formula & case & functional & remark & quadrupole coupling C_Q of ⁶⁷Zn [MHz] \\
\hline
InGaZnO4 (amorphous, quench rate = 3 K/ps) & Zn atom (bonded to 4 O; 2.58 Å from the defect) at interstitial H (charge +1; as a hydroxyl; nearest metals Zn at 2.6 Å, Ga at 2.6 Å, Zn at 2.7 Å, In at 2.8 Å and In at 3.2 Å) & HSE06 on r²SCAN geometries & such values missed their lab check; a learned potential made the glass; includes a lasting rearrangement of the glass; the sign means little, as η is near 1 & -24.8 \\